Computed values

AlBP2 (space group P-4m2) by r²SCAN (remark: doubtful: it includes the strain energy of another functional's geometry) => energy of mixing from AlP and BP in the F-43m structure 276.8 meV/atom